First-principles data

PET-OMat-S (machine-learned potential) predicts that Ta8Pt in I4/mmm has a cell volume per atom of 17.9 Å3/atom.
PET-OMAD-S (machine-learned potential) predicts that Y3Ir in Pnma has a cell volume per atom of 25.9 Å3/atom.
HSE gives Ge2Si3 in C2/c a cell volume per atom of 21.0 Å3/atom.
PET-OMat-S (machine-learned potential) predicts that Ti4AuAg in P4/mmm has a cell volume per atom of 17.3 Å3/atom.